First-principles data

- reduced-density amorphous InGaZnO$_4$ (ρ = 4.75 g cm⁻³), Ga atom (bonded to 4 O; 3.18 Å from the defect) at interstitial H (charge -1; as H on metal; nearest metals Ga at 1.5 Å, Ga at 3.2 Å and In at 4.0 Å): HSE06 on r2SCAN geometries (remark: such values missed their lab check; a learned potential made the glass; usually not the lowest form at this charge) ⁷¹Ga C_Q -14.9 MHz